1. Nb-Co compound Nb3Co (Pm-3n): DFT (r2SCAN) DOS within ~0.4 eV of EF 0.932 states/eV per atom, G_VRH 89.16 GPa, Young's modulus (Voigt–Reuss–Hill average) 233.3 GPa, C11 389.7 GPa, C12 109.4 GPa, C44 65.32 GPa
2. Si2CGe (Pmc21), V_{Ge}^{0} center (site 2 of 2), 32-site supercell: r²SCAN+SOC DOS within ~0.4 eV of EF 0.106 states/eV per atom
3. Zr-Al-Sn compound Zr10AlSn5 (C2), middle pair: DFT (PBEsol) DOS within ~0.4 eV of EF 0.628 states/eV per atom, energy change ΔE on forming the pair from isolated defects 0.035 eV
4. Ag-Al compound Ag5Al (Pmmn), Ge_{Al} center, substituted fraction x = 1/4: DFT (LDA) DOS within ~0.4 eV of EF 0.292 states/eV per atom
5. La4InCl5 (C2/m): DFT (r2SCAN) DOS within ~0.4 eV of EF 0.520 states/eV per atom
6. Ca-Au-Ag compound Ca4AuAg2 (R-3m), Pt_{Ag} center, substituted fraction x = 1/8: vdW-DF-cx DOS within ~0.4 eV of EF 0.666 states/eV per atom
7. HfZr19Ga12O4 (Amm2): hybrid DFT (HSE06) DOS within ~0.4 eV of EF 0.422 states/eV per atom
8. L12 HfRh3: TM DOS within ~0.4 eV of EF 0.892 states/eV per atom
9. Sr-Pd-Ag compound Sr3Pd7Ag2 (C2/m), Au_{Ag} center, substituted fraction x = 1/6: r²SCAN+rVV10 DOS within ~0.4 eV of EF 0.385 states/eV per atom
10. Mg-Au compound Mg3Au (P63cm): r²SCAN+SOC DOS within ~0.4 eV of EF 0.297 states/eV per atom
11. titanium vanadium germanide Ti4VGe3 (C2/c), Mo_{V} center, substituted fraction x = 1/4: hybrid DFT (HSE06) DOS within ~0.4 eV of EF 0.469 states/eV per atom
12. Ni2InSn (Pmm2), neutral Sn-on-In antisite (next to 1 In, 6 Ni and 2 Sn), 24-atom cell: r²SCAN+SOC DOS within ~0.4 eV of EF 0.492 states/eV per atom
13. In (P63/m): DFT (PBEsol) DOS within ~0.4 eV of EF 0.478 states/eV per atom
14. Mn-Fe-Co compound MnFe2Co2 (P3m1), Al_{Co} center (site 4 of 4), with 25% aluminum: DFT (r2SCAN) DOS within ~0.4 eV of EF 0.998 states/eV per atom, spin polarization ratio near the Fermi energy -35.27 %, total magnetization of the cell 19.22 Bohr magnetons, largest local spin magnetic moment μ_spin 2.822 Bohr magnetons
15. Rh-Ni-Al compound Rh3NiAl4 (P4/mmm), Rh_{Al}^{0} center (8-fold site), 32-site supercell: hybrid DFT (HSE06) DOS within ~0.4 eV of EF 0.321 states/eV per atom
16. Ta3Mo8 (C2/m), Hf substituting for Ta (site 2 of 2), 1 in 9: DFT (r2SCAN) DOS within ~0.4 eV of EF 0.477 states/eV per atom
17. BaPt4Ge12 (Im-3): hybrid DFT (HSE06) DOS within ~0.4 eV of EF 0.427 states/eV per atom
18. Ta5NbC6 (P-3m1), neutral Ta-on-Nb antisite, 48-atom cell: DFT (PBEsol) DOS within ~0.4 eV of EF 0.297 states/eV per atom
19. HfTi3C2N2 (R-3m), Hf_{Ti}^{0} center (next to 3 C and 3 N), 32-site supercell: r²SCAN+D3(BJ) DOS within ~0.4 eV of EF 0.305 states/eV per atom
20. Ti-Ag compound Ti2Ag (I4/mmm), Sb_{Ti} center, substituted fraction x = 1/18: hybrid DFT (HSE06) DOS within ~0.4 eV of EF 0.489 states/eV per atom
21. V-W-Ir compound VWIr2 (P4/mmm), Ir_{V}^{0} center, 32-site supercell: HSE03 DOS within ~0.4 eV of EF 0.509 states/eV per atom
22. Ru-Fe-Al compound Ru4FeAl3 (P4/mmm), Mn_{Fe} center, substituted fraction x = 1/4: DFT (PBEsol) DOS within ~0.4 eV of EF 0.607 states/eV per atom, spin polarization ratio near the Fermi energy 0.28 %, total magnetization of the cell 0.191 Bohr magnetons, largest local spin magnetic moment μ_spin 2.440 Bohr magnetons
23. Hf-Rh-Ni compound HfRhNi2 (P4/mmm), Co_{Rh} center, substituted fraction x = 1/8: DFT (PBEsol) DOS within ~0.4 eV of EF 0.849 states/eV per atom, spin polarization ratio near the Fermi energy -14.67 %, total magnetization of the cell 2.791 Bohr magnetons, largest local spin magnetic moment μ_spin 0.678 Bohr magnetons
24. Ba-Mg-Au-Zn compound Ba2MgAu3Zn4 (P-4m2), V_{Au}^{0} center (4-fold site), 30-site supercell: DFT (r2SCAN) DOS within ~0.4 eV of EF 0.529 states/eV per atom